When K3SeO4F [No. 140] is calculated with PBEsol, the volume is 17 Å³ per atom.
We ran HSE06 on AlGaP2Te4Se4 [P1] (+1% uniaxial strain along [100], other dimensions held) and found that its calculated smallest direct gap is 1.512 eV, its hole mass (harmonic mean over directions) is 0.736 m_e, its energy relative to the unstrained cell is 0.469 meV/atom and its uniaxial stress, positive in tension is 0.495 GPa.